cubic PbSiCl6 in Fm-3m, cubic was studied in DFT-HSE06 (remark: doubtful), where its orientationally averaged effective hole mass (harmonic average) equals 1.633 m_e.

tetragonal AlScMgTe4 in I-4, tetragonal (-1% uniaxial strain along [110]) was studied in DFT-r2SCAN, where its orientationally averaged effective hole mass (harmonic average) equals 0.962 m_e, its energy difference ΔE with respect to the unstrained lattice equals 0.428 meV/atom and its σ_uniaxial (tensile > 0) equals -0.385 GPa.

Within r²SCAN+D3(BJ), monoclinic C4I2F6Te in C2/c, monoclinic (remark: doubtful) is found to have an orientationally averaged effective hole mass (harmonic average) of 6.793 m_e.

monoclinic ordered CsK0.5Rb0.5Se3 in Cm, monoclinic was studied in DFT-r2SCAN, where its orientationally averaged effective hole mass (harmonic average) equals 2.465 m_e, its shear modulus (VRH average) equals 7.89 GPa, its polycrystalline Young's modulus (Hill) equals 20.07 GPa, its ν_VRH equals 0.271 and its polycrystalline longitudinal sound velocity equals 2.506 km/s.

monoclinic TaCsAs2O8 in C2/m, monoclinic (-0.5% biaxial strain in the (010) plane) was studied in DFT-r2SCAN (remark: doubtful), where its orientationally averaged effective hole mass (harmonic average) equals 4.224 m_e.

In2Ga4SeS5 in Cm was studied in rev-vdW-DF2, where its orientationally averaged effective hole mass (harmonic average) equals 0.289 m_e.

Br in C2/m was studied in HSE06+D3(BJ) (remark: doubtful), where its orientationally averaged effective hole mass (harmonic average) equals 0.746 m_e.

monoclinic C6Br6 in P21/c, monoclinic was studied in r²SCAN+D3(BJ), where its orientationally averaged effective hole mass (harmonic average) equals 2.071 m_e.

Within DFT-PBEsol, orthorhombic ordered Cs2AuAs0.5P0.5 in Amm2, orthorhombic (-2.4% uniaxial strain along [100], other dimensions held) is found to have an orientationally averaged effective hole mass (harmonic average) of 0.762 m_e, an energy difference ΔE with respect to the unstrained lattice of 1.557 meV/atom and a σ_uniaxial (tensile > 0) of -0.606 GPa.

Within r²SCAN+D3(BJ), triclinic C8H8N18O8 in P-1, triclinic is found to have an orientationally averaged effective hole mass (harmonic average) of 5.023 m_e.

Within DFT-PBEsol, 15R-SiC (+0.75% shear strain between [11-20] and [1-100]) is found to have an orientationally averaged effective hole mass (harmonic average) of 0.751 m_e, an energy difference ΔE with respect to the unstrained lattice of 0.347 meV/atom and a shear stress τ of 1.433 GPa. Measurements on SiC (6H, P63mc) find a hole mass of 1 m_e (p-type, Hall measurements).

triclinic C10H3Br2Cl2IN2 in P1, triclinic (at 1 GPa) was studied in r²SCAN+D3(BJ) (remark: doubtful), where its orientationally averaged effective hole mass (harmonic average) equals 7.110 m_e.

Within rVV10, C10H8As3O6Ta in C2 (remark: doubtful) is found to have an orientationally averaged effective hole mass (harmonic average) of 5.933 m_e.

Within WC, trigonal Pb2CaS3 in P-3m1, trigonal is found to have an orientationally averaged effective hole mass (harmonic average) of 0.238 m_e, a shear modulus (VRH average) of 34.61 GPa, a polycrystalline Young's modulus (Hill) of 87.40 GPa, an elastic stiffness coefficient c11 of 103.2 GPa and an elastic stiffness coefficient c12 of 32.57 GPa.

Within DFT (LDA), ScGaO3 in P63/mmc is found to have an orientationally averaged effective hole mass (harmonic average) of 0.632 m_e.

Ca2GaNbO6 in I4/m was studied in mBJ (remark: doubtful), where its orientationally averaged effective hole mass (harmonic average) equals 2.314 m_e.